Calculated properties

crystal, symmetry, case, theory, remark, result
ordered Hf0.5Zr0.5O2, Pc, "F–vacancy defect pair (F_O–Va_O), polar orthorhombic phase, Hf and Zr in alternate (001) planes, charge 0, spin 1/2, on the O site with 2 Hf and 1 Zr at a mean 2.11 Å and the O site with 2 Hf and 2 Zr at a mean 2.19 Å, about C1 symmetry, nucleus: Zr with 7 O at 2.03 to 2.30 Å, 3.56 Å from the atom with the most spin", HSE06, "hardly checked against measurements for such a metal; much of the isotropic part may be the PAW potential's error; the isotropic part is numerically unsure by about 3 MHz; the orbital term is left out, and may be large; the isotropic part lacks core polarization", A(⁹¹Zr) principal value (smallest in magnitude) -6.87 MHz; ⁹¹Zr principal hyperfine coupling constant of intermediate magnitude -7.48 MHz; largest-magnitude principal value of the ⁹¹Zr hyperfine tensor -8.71 MHz
"TiCl4/Si0.5Ge0.5(100) adsorption system, clean p(2×2) substrate with buckled dimers", -, "molecular adsorption, coverage 0.82 nm⁻²", r2SCAN+rVV10, "partly dissociated, with a bond stretched by over 18%; one random arrangement of the alloy; at best metastable, as a reacted form is lower in r2SCAN+rVV10", surface deformation energy 0.94 eV; ΔE_def of the adsorbate 3.31 eV; interaction energy between the deformed adsorbate and the deformed surface -5.84 eV; adsorption energy contribution from nonlocal vdW correlation -0.43 eV; ΔE_ZPE on adsorption 0.01 eV; highest adsorbate harmonic frequency 454 cm⁻¹
an isolated pair of neutral Sc and Os atoms, -, "lowest electronic state found, spin-unrestricted", scalar-relativistic r2SCAN, -, ⟨S²⟩(R = 0.7 Å) 0.75; ⟨S²⟩(R = 0.8 Å) 0.75; ⟨S²⟩(R = 0.9 Å) 0.75; ⟨S²⟩(R = 1 Å) 0.75; ⟨S²⟩(R = 1.1 Å) 0.75; ⟨S²⟩(R = 1.2 Å) 0.76
OH-terminated amorphous SiO2 (4.1 OH nm⁻²), -, "reaction O-[C3H9Si]* + HfCp(OMe)3 → O-Hf(C5H5)(OMe)2* + [C3H9Si]OMe (HfCp(OMe)3 = (cyclopentadienyl)trimethoxohafnium) at a full inhibitor layer of (dimethylamino)trimethylsilane (bound by SiMe3(NMe2) + H* → SiC3H9* + C2H7N; 2.8 per nm²), less one molecule per cell,, 1.45 nm² surface unit cell", HSE06-D3(BJ)//r2SCAN+rVV10, not checked against measurements; one patch of a glass that a learned potential made; the slab has a lower form, "reaction energy with the products still adsorbed, referenced to the separated reactants 0.06 eV"
solution equilibrium C6H6O2 ⇄ C6H5O2⁻ + H⁺ (solvent: water), -, "ligand, in any protonation state: catecholate", PBE0-D3(BJ)/SMD//B3LYP-D4 with no outer waters and a literature proton hydration energy, the same calculation in ωB97M-V/SMD missed its lab check; the method's mean absolute error on like measurements is 3.8 log units, pK_a at 25 °C 13.4
L12 Zr3Al, -, -, RPBE//rev-vdW-DF2, -, heat of formation at 298 K from harmonic phonons -0.292 eV atom⁻¹
otherwise H-covered Si0.25Ge0.75(001)-2×1, -, "reaction Ge2H6(g) → GeH3* + GeH3* (dissociative adsorption) at the two atoms of one dimer (bare Si and bare Si), 2.51 nm² cell", HSE06-D3(BJ)//r2SCAN+rVV10 with a ωB97M-V cluster correction, not checked against measurements; one random arrangement of the alloy, adsorption energy before reaction (negative if bound) -0.65 eV
disordered RuO2 on Ru(0001) with an OH density of 3.8 nm⁻² (ruthenium native-oxide model), -, "reaction O-H* + Ru(EtCp)2 → O-Ru(EtCp)* + EtCpH (Ru(EtCp)2 = bis(ethylcyclopentadienyl)ruthenium) at a full inhibitor layer of (dimethylamino)trimethylsilane (bound by SiMe3(NMe2) + H* → SiC3H9* + C2H7N; 2.5 per nm²), less one molecule per cell,, 1.57 nm² periodic slab, gas held at 10 Pa", transition-state theory on optB88-vdW//r2SCAN+rVV10, not checked against measurements; an unconfirmed saddle; its electronic state is in doubt; one patch of a glass that a learned potential made; the separated products may be too high; with estimated vibrations, "log10 of the net rate per site in s⁻¹ at 150 °C, ignoring competing reactions -16.5; log10 of the net rate per site in s⁻¹ at 250 °C, ignoring competing reactions -13.7; log10 of the net rate per site in s⁻¹ at 350 °C, ignoring competing reactions -11.7"
MoH(EtCp) adsorbed on Mo(110), -, -, rev-vdW-DF2, -, total net Bader charge summed over the adsorbate atoms -1.52 e; Δφ on adsorption at 1.12 nm² per adsorbate -0.99 eV; largest harmonic frequency of the adsorbed species 3022 cm⁻¹
rutile modification of TiO2, -, "(100) film strained 50% of the way to the lattice of RuO2, space group Pnn2, the ideal rutile cell's axes, single domain at 0 K and fixed strain", LDA, "the same calculation in r2SCAN+rVV10 missed its lab check; functionals disagree on how polar it is; the cell is polar, so this may be a frozen ferroelectric's response; undoped rutile TiO2 comes out much too soft", isotropic average of the static dielectric tensor 560; static εr perpendicular to the film surface 294; total (electronic + ionic) dielectric constant along a 294; static εr along b 258; static εr along c 1120
the reaction (Cp)* → CHCHCHCHCH* on Rh(111) precovered with 3.0 I per nm², -, 1.01 nm² cell, harmonic transition-state theory on r2SCAN+rVV10//rev-vdW-DF2, the same calculation in rev-vdW-DF2 missed its lab check on clean surfaces' barriers; the slab's lower magnetic state isn't used, log10 of the forward rate constant in s⁻¹ at 200 °C 0.1; log10 of the forward rate constant in s⁻¹ at 300 °C 2.4; log10 of the forward rate constant in s⁻¹ at 400 °C 4.0; log10 of the reverse rate coefficient in s⁻¹ at 300 °C 5.8
alpha-SnO, -, S-on-O substitution (S_O), r2SCAN+rVV10, -, Bader charge on S for defect charge state q = 0 -1.01 e